Computed values

At the level of a mean-field microkinetic model on optB88-vdW//rev-vdW-DF2 (worse than guessing on published processes), Pt growth on Pt(111) by thermal ALD with alternating pulses of Pt(acac)2 and O3 (doses: 10 Pa for 2 s then 100 Pa for 10 s, with 5 s purges, acac: acetylacetonate) (remark: this model missed its lab check; the model has no sink for the precursor's carbon, so any that stays limits growth; saturation is unsure, as dense layers rebuild the surface; self-limited growth) shows a net Pt gain per ALD cycle at a substrate temperature of 200 °C of 3.3 atoms/nm² and a net Pt gain per ALD cycle at a substrate temperature of 300 °C of 4.8 atoms/nm².